crystal & symmetry & case & functional & surface energy per unit area [J/m²] \\
\hline
Ba6IrO2 & C2/m & (010) surface, 8.7 Å film & DFT (r2SCAN) & 0.35 \\
PtCoZr$_{4}$ & P4/mcc, #124 & (110) face, thickness t = 9.1 Å & EAM (force field) & 1.56 \\